First-principles data

Crystal & Symmetry & Case & Theory & Remark & Result \\
\hline
CrRu₂Sn & R3̄m & - & MGGAC & doubtful: the average over energy may be far from the value at the Fermi level itself, and can even change the other way & density of states within about 0.4 eV of the Fermi energy 0.321 states/eV per atom \\
B2 RuAl & Pm-3m & Nb substituting for Ru, 1 in 16 & HISS & - & density of states within about 0.4 eV of the Fermi energy 0.329 states/eV per atom \\
Zr₂V₃W & R3̄m & - & r2SCAN+D3(BJ)-ATM+SOC & - & density of states within about 0.4 eV of the Fermi energy 1.335 states/eV per atom \\
Zr3AlC2 MAX phase & P63/mmc & Sn substituting for Zr (6-fold site), 1 in 18 & PBEsol & - & density of states within about 0.4 eV of the Fermi energy 0.318 states/eV per atom \\
Co₂FeSi & Fm3̄m & Ga-on-Fe substitution, 1 out of 8 & PBEsol & - & density of states within about 0.4 eV of the Fermi energy 1.035 states/eV per atom; degree of spin polarisation around EF -64.46 %; net spin magnetisation per cell 38.75 μB; largest local spin magnetic moment μ_spin 2.757 μB \\
Hf₂Al₅Ga & C222 & - & LDA & - & density of states within about 0.4 eV of the Fermi energy 0.343 states/eV per atom \\
Ta5B2Ge & Fmmm & - & r2SCAN & - & density of states within about 0.4 eV of the Fermi energy 0.305 states/eV per atom \\
Ta3NbTi2C6 & P3m1 & neutral Ti vacancy (site 1 of 2), 48-atom cell & r2SCAN+SOC & - & density of states within about 0.4 eV of the Fermi energy 0.272 states/eV per atom \\
Zr4MoIn3 & P4/mmm & Hf substituting for Zr (13-fold site), 1 in 16 & r2SCAN+SOC & - & density of states within about 0.4 eV of the Fermi energy 0.602 states/eV per atom \\
V3Mo5 & P4/mmm & Ti substituting for V (site 2 of 2), 8.33% Ti & LDA & - & density of states within about 0.4 eV of the Fermi energy 0.675 states/eV per atom \\
Y₅InAl₄ & P4/mmm & neutral Al vacancy (site 1 of 2), 40 atoms/cell & HSE06 & - & density of states within about 0.4 eV of the Fermi energy 0.366 states/eV per atom \\
Sc₂Ni₁₂P₇ & P6̄ & - & HSE06 & - & density of states within about 0.4 eV of the Fermi energy 0.356 states/eV per atom \\
bcc tantalum metal & - & substitutional Mg impurity, 1 out of 32 & BEEF-vdW & - & density of states within about 0.4 eV of the Fermi energy 1.290 states/eV per atom \\
W₂TiMoTe₈ & P6̄m2 & - & BEEF-vdW & - & density of states within about 0.4 eV of the Fermi energy 0.289 states/eV per atom \\
Hf₃Mn₂Ir & P4/mmm & Ni-on-Mn substitution, 1 out of 8 & PBEsol & - & density of states within about 0.4 eV of the Fermi energy 0.762 states/eV per atom; net spin magnetisation per cell 0.000 μB; largest local spin magnetic moment μ_spin 0.000 μB \\
Ba₂Zn₃Ga₄Sn & P4̄m2 & - & HSE06 & - & density of states within about 0.4 eV of the Fermi energy 0.307 states/eV per atom \\
dicobalt boride & I4/mcm & Sb-on-Co substitution, 1 out of 16 & r2SCAN+rVV10 & - & density of states within about 0.4 eV of the Fermi energy 0.599 states/eV per atom; degree of spin polarisation around EF -55.12 %; net spin magnetisation per cell 16.9 μB; largest local spin magnetic moment μ_spin 1.575 μB \\
YRh₅SnP₂ & P4/mmm & Si-on-Sn substitution, 1 out of 4 & HSE06 & - & density of states within about 0.4 eV of the Fermi energy 0.251 states/eV per atom \\
Ni₆Cu₃Sn₂Sb & P3̄m1 & Li-on-Ni substitution (next to 4 Cu, 1 Sb and 3 Sn), 1 out of 24 & HSE06 & - & density of states within about 0.4 eV of the Fermi energy 0.356 states/eV per atom \\
Mn₃Pt & Pm3̄m & Li-on-Mn substitution, 1 out of 24 & PBEsol & doubtful & density of states within about 0.4 eV of the Fermi energy 0.807 states/eV per atom; degree of spin polarisation around EF -13.59 %; largest local spin magnetic moment μ_spin 2.725 μB \\
Nb₃Mo₂CrN₆ & C2/m & - & PBEsol & not the ground state; doubtful & density of states within about 0.4 eV of the Fermi energy 0.454 states/eV per atom \\
Ag₃Ga₂Al₆ & R3̄m & Pb-on-Al substitution (next to 9 Al and 3 Ga), 1 out of 24 & PBEsol+D3(BJ) & doubtful & density of states within about 0.4 eV of the Fermi energy 0.338 states/eV per atom \\
Ti₄MnBi₂ & I4/mcm & - & PBEsol & - & density of states within about 0.4 eV of the Fermi energy 0.901 states/eV per atom; degree of spin polarisation around EF 6.54 %; largest local spin magnetic moment μ_spin 0.484 μB \\
Co₂Ni₃Al₂ & C2/m & - & BEEF-vdW & - & density of states within about 0.4 eV of the Fermi energy 0.868 states/eV per atom; degree of spin polarisation around EF -40.25 %; largest local spin magnetic moment μ_spin 1.346 μB \\